Calculated properties

low-cristobalite SiO2(101) carrying 4.9 single silanol (≡Si–OH) sites per nm², etch step (*O)SnF3 + HF(g) → *OH + SnF4(g) (HF breaking the last Sn-O back bond; once the site has reacted with 2 HF; Sn in place of the reacting Si atom; the site also has a dative bond to *OH), 1.63 nm² slab model; r2SCAN+rVV10 (remark: this method missed its lab check on barriers); E(TS) − E(adsorbed reactants) 0.84 eV; E(TS) − E(separated reactants) 0.14 eV; reverse activation energy from an intermediate 0.28 eV; overall activation barrier including desorption (largest uphill energy difference from any state to a later one) 1.83 eV